| Crystal | Space group | Case | Theory | Remark | ²⁹Si a_iso [MHz] | ²⁹Si dipolar hyperfine coupling T (A∥ = a_iso + 2T) [MHz] |
|---|---|---|---|---|---|---|
| 3C-SiC | F-43m | Al on Si's site next to a vacancy of C, 3C polytype, charge 0, spin 1/2, about Cs symmetry, nucleus: Si with 3 C at 1.86 to 1.91 Å, 3.22 Å from the atom with the most spin, mean of 2 alike | HSE06 | the isotropic part lacks core polarization | -86.5 | -10.3 |